According to r2SCAN, orthorhombic FeNiPt4 (Cmmm) has a log moment slope with log volume of 0.45 and a hydrostatic bulk modulus of 241 GPa.
According to r2SCAN, orthorhombic Y2CuB2 (Cmmm) has an absorption of a small sphere in water (400 to 700 nm) of 19 μm²/μm³ and an absorption of a small sphere in water (700 to 1350 nm) of 11 μm²/μm³.